First-principles data

- hexagonal CaLaPd4Ga2 intermetallic (space group P-6m2), (11-20) surface plane, d_slab = 6.5 Å: PBEsol E_vac − EF 3.64 eV
- rhombohedral gallium bismuth telluride (GaBiTe2) (space group R-3m), (10-10) surface plane, d_slab = 3.8 Å: LDA E_vac − EF 4.89 eV
- Hf3ZrFe4 (space group P4/mmm), (110) surface, 4.4 Å film: r2SCAN E_vac − EF 3.84 eV
- SrPdZnSn2 intermetallic, (100)-oriented film, film thickness ~9 Å, plane indexed on the ordered lattice, Pt replacing the outermost Pd atoms: r2SCAN E_vac − EF 3.89 eV
- hexagonal FeCo5 intermetallic (space group P-62m), (10-10) surface plane, d_slab = 7.4 Å: PBEsol E_vac − EF 4.47 eV
- orthorhombic tantalum rhodium silicide (TaRhSi) (space group Pnma), (100) surface plane, d_slab = 9.5 Å: r2SCAN+D3(BJ) E_vac − EF 4.78 eV
- hexagonal lanthanum iridium antimonide (LaIrSb) (space group P-62m), (10-10) surface plane, d_slab = 19.4 Å: r2SCAN E_vac − EF 2.84 eV
- orthorhombic PdAu2Al6 intermetallic (space group Immm), (001) surface plane, d_slab = 12.6 Å: HSEsol+SOC E_vac − EF 4.58 eV
- Sc3Se (space group Cmcm), (001) surface, 16.9 Å film: LDA E_vac − EF 3.21 eV
- tetragonal NbNi8 intermetallic (space group I4/mmm), (100) surface plane, d_slab = 7.5 Å: HSE06 (remark: doubtful) E_vac − EF 4.34 eV
- hexagonal Ag3ZnIn3 intermetallic (space group P63/mmc), (0001) surface plane, d_slab = 4.5 Å: HSE06 E_vac − EF 3.83 eV
- tetragonal AgGa2AsSe2 (space group I-4m2), (100) surface plane, d_slab = 10.0 Å: BLYP E_vac − EF 4.25 eV
- monoclinic hafnium tantalum nickel silicide (HfTaNiSi2) (space group C2/m), (010) surface plane, d_slab = 5.7 Å: HSE06 E_vac − EF 4.45 eV
- tetragonal SrY4In5 intermetallic (space group P4/mmm), (110) surface plane, d_slab = 10.6 Å: PBEsol E_vac − EF 3.45 eV
- hexagonal Sc3Zr intermetallic (space group P-6m2), (11-20) surface plane, d_slab = 9.8 Å: r2SCAN+SOC E_vac − EF 3.15 eV
- tetragonal V3Au2 intermetallic (space group I4/mmm), (110) surface plane, d_slab = 4.3 Å: TM E_vac − EF 4.60 eV